We ran r²SCAN+rVV10 on monoclinic GeAs (space group C2/m) and found that its density is 5.19 g/cm³, its energy above competing phases is -12 meV/atom and its cohesive energy is 3.62 eV/atom. In the lab, it shows a density of 5.37 g/cm³ (SiAs type, directly measured density).
We ran r²SCAN on SrMnCoP2 (space group P4/nmm) (remark: the magnetic order is undecided) and found that its magnetic moment is 0.1 μB per atom.
When Cs2KAgO2 (space group Pnnm) is calculated with r²SCAN+rVV10, the density is 4.89 g/cm³, the energy above competing phases is 48 meV/atom and the cohesive energy is 2.94 eV/atom.
We ran r²SCAN on Mn2WSi (space group Fm-3m) and found that its volume is 12 Å³ per atom.
When CrWO4 (space group C2/m) is calculated with GGA-PBE, the computed least direct gap is 0.79 eV.
We ran r²SCAN+rVV10 on Hg2As3Cl (space group C2/c) and found that its formation energy is -0.3 eV per atom.
We ran r²SCAN on FeCoSi (space group Pnma) and found that its density is 7.17 g/cm³, its energy above competing phases is 128 meV/atom, its cohesive energy is 4.95 eV/atom and its states at Fermi level is 0.64 per eV per atom.
When ordered U2Zr0.5Ti0.5 (space group Pmmm) is calculated with GGA-PBE, the formation energy is 0.0 eV per atom.
When LiCuMnS2 (space group P2/m) is calculated with HSE, the formation energy is -1.0 eV per atom.
We ran r²SCAN+rVV10 on Na2Al2O(BO3)2 (space group P-3) and found that its computed band gap is 4.7 eV.
We ran r²SCAN on Ba4NI2Cl3 (space group C2) and found that its magnetic moment is 0.0 μB per atom.
We ran PBEsol+DMFT at 600 K, paramagnetic on KCu3PtO6 (space group R-3m) (double counting: following, kelvin: 600) and found that its paramagnet's gap by DMFT is 0.0 eV, its mass enhancement by DMFT is 2.8, its electronic heat capacity coefficient γ by DMFT, per formula unit is 50.9 mJ/(mol K²), its paramagnet's largest lasting local moment along one axis by DMFT is 0.5 μB and its largest instantaneous local moment along one axis by DMFT is 0.90 μB.